Simulation summary

Formula	Space group	Functional	Result
Co4Fe8V3O18(PO4)3	C2	r2SCAN+U	average volume per atom 11.6 Å^3/atom
InTaF3	P-1	DFT-r2SCAN	magnetic moment 0.00 μB/atom
YCuAlP	P4/nmm	r2SCAN+rVV10	volumetric mass density 4.65 g cm⁻³; energy relative to competing phases 278 meV per atom; E_coh per atom 4.72 eV atom⁻¹; density of states at the Fermi level 0.26 per eV per atom
Co3Ag3Sb4	Pm	r2SCAN+rVV10	magnetic moment 0.02 μB/atom